Calculations on monoclinic Li2OsRuF12 (C2, No. 5) with PBEsol yield a mean distance from the Li site to its 6 nearest neighbours of 2.036 Å.